DFT results

r²SCAN predicts that La2MnRh3Ge4 [P-4m2, #115] has a 5d-projected electron count per La site in the occupied bands of 2.1, an occupied La 5d band center relative to the Fermi level of -2.54 eV, a 4f-projected electron count per La site in the occupied bands of 0.2, an occupied La 4f band center relative to the Fermi level of -1.73 eV, a 3d-projected electron count per Mn site in the occupied bands of 5.5 and an occupied Mn 3d band center relative to the Fermi level of -3.09 eV.

r²SCAN gives Ti4V3Ni5 [Amm2, #38] a 3d-projected electron count per Ti site in the occupied bands of 2.9, an occupied Ti 3d band center relative to the Fermi level of -1.69 eV, a 3d-projected electron count per V site in the occupied bands of 4.0, an occupied V 3d band center relative to the Fermi level of -1.89 eV, a 3d-projected electron count per Ni site in the occupied bands of 8.8 and an occupied Ni 3d band center relative to the Fermi level of -2.68 eV.

r²SCAN gives CeAg2ZnF8 [P-1] a 4d-projected electron count per Ag site in the occupied bands of 9.9, an occupied Ag 4d band center relative to the valence band maximum of -0.66 eV, a 5d-projected electron count per Ce site in the occupied bands of 1.1, an occupied Ce 5d band center relative to the valence band maximum of -5.18 eV, a 4f-projected electron count per Ce site in the occupied bands of 0.8 and an occupied Ce 4f band center relative to the valence band maximum of -3.08 eV.

r2SCAN+rVV10 gives C12H11NO2S [P-1, #2] a 2p-projected electron count per N site in the occupied bands of 3.5, an occupied N 2p band center relative to the valence band maximum of -4.05 eV, a 3p-projected electron count per S site in the occupied bands of 3.8 and an occupied S 3p band center relative to the valence band maximum of -3.73 eV.

r²SCAN gives ScCo2GeC [Cmcm, #63] a 4p-projected electron count per Ge site in the occupied bands of 3.1, an occupied Ge 4p band center relative to the Fermi level of -4.03 eV, a 2p-projected electron count per C site in the occupied bands of 3.3 and an occupied C 2p band center relative to the Fermi level of -4.54 eV.

r²SCAN predicts that La4CrGa12 [Im-3m] has a 5d-projected electron count per La site in the occupied bands of 2.4, an occupied La 5d band center relative to the Fermi level of -2.41 eV, a 4f-projected electron count per La site in the occupied bands of 0.2, an occupied La 4f band center relative to the Fermi level of -1.44 eV, a 3d-projected electron count per Cr site in the occupied bands of 4.8 and an occupied Cr 3d band center relative to the Fermi level of -1.91 eV.

r²SCAN gives Ag9Zn2In [P4/mmm, #123] a 5p-projected electron count per In site in the occupied bands of 2.7 and an occupied In 5p band center relative to the Fermi level of -3.32 eV.

r2SCAN+rVV10 gives C5H11NNiO7S [P21, #4] a 2p-projected electron count per C site in the occupied bands of 2.4, an occupied C 2p band center relative to the valence band maximum of -6.19 eV, a 2p-projected electron count per O site in the occupied bands of 4.9, an occupied O 2p band center relative to the valence band maximum of -4.58 eV, a 3p-projected electron count per S site in the occupied bands of 4.0 and an occupied S 3p band center relative to the valence band maximum of -2.33 eV.

r²SCAN predicts that Ti2Pt2GaBi [I-42d] has a 4p-projected electron count per Ga site in the occupied bands of 2.6, an occupied Ga 4p band center relative to the valence band maximum of -2.50 eV, a 6s-projected electron count per Bi site in the occupied bands of 1.7, an occupied Bi 6s band center relative to the valence band maximum of -11.64 eV, a 6p-projected electron count per Bi site in the occupied bands of 3.6 and an occupied Bi 6p band center relative to the valence band maximum of -3.51 eV.

r²SCAN gives Y2Ru3Si5 [Ibam, #72] a 4d-projected electron count per Y site in the occupied bands of 2.2, an occupied Y 4d band center relative to the Fermi level of -2.92 eV, a 4d-projected electron count per Ru site in the occupied bands of 7.6, an occupied Ru 4d band center relative to the Fermi level of -2.82 eV, a 3p-projected electron count per Si site in the occupied bands of 2.7 and an occupied Si 3p band center relative to the Fermi level of -3.93 eV.

r²SCAN predicts that Mg4Pt2AlGe [P-6m2, #187] has a 4p-projected electron count per Ge site in the occupied bands of 3.6 and an occupied Ge 4p band center relative to the Fermi level of -3.72 eV.

r2SCAN+rVV10 predicts that La2BiCuSe5 [Cmc21, #36] has a 5d-projected electron count per La site in the occupied bands of 1.8, a 4f-projected electron count per La site in the occupied bands of 0.2, an occupied La 4f band center relative to the valence band maximum of -1.98 eV, a 6s-projected electron count per Bi site in the occupied bands of 1.9, an occupied Bi 6s band center relative to the valence band maximum of -10.80 eV and a 6p-projected electron count per Bi site in the occupied bands of 2.3.

r2SCAN+U gives Rb3HgNi2F9 [P-3m1, #164] a 4p-projected electron count per Rb site in the occupied bands of 6.0, an occupied Rb 4p band center relative to the valence band maximum of -7.85 eV, a 5d-projected electron count per Hg site in the occupied bands of 9.9, an occupied Hg 5d band center relative to the valence band maximum of -4.07 eV, a 3d-projected electron count per Ni site in the occupied bands of 8.1 and an occupied Ni 3d band center relative to the valence band maximum of -1.58 eV.

r2SCAN+rVV10 predicts that RbAuGeS3 [C2/m, #12] has a 4p-projected electron count per Ge site in the occupied bands of 2.2, a 3p-projected electron count per S site in the occupied bands of 4.7 and an occupied S 3p band center relative to the valence band maximum of -2.59 eV.

r2SCAN+rVV10 gives C7H16N2O4 [P21, #4] a 2p-projected electron count per N site in the occupied bands of 3.7 and an occupied N 2p band center relative to the valence band maximum of -6.06 eV.

r²SCAN gives ScZr3Sb2 [I4mm, #107] a 5p-projected electron count per Sb site in the occupied bands of 3.7 and an occupied Sb 5p band center relative to the Fermi level of -3.52 eV.